[r²SCAN+rVV10] β-Si3N4(0001) with 6.0 NH2 and 6.0 NH per nm², reaction N-AlEt2* + N2H4 → N-AlEt(NHNH2)* + C2H6 (co-reactant's ligand exchange; following N-H* + AlEt3 → N-AlEt2* + C2H6; the grafted Al is bonded to one N and two NH2 of the surface), 1.50 nm² cell: H-C distance at the transition state (a bond that the reaction forms) = 1.83 Å, Al-N distance at the transition state (a bond that the reaction forms) = 2.01 Å, N-H distance at the transition state (a bond that the reaction breaks) = 1.08 Å, Al-C distance at the transition state (a bond that the reaction breaks) = 2.91 Å, lower bound on the transition state's imaginary frequency = 220 cm-1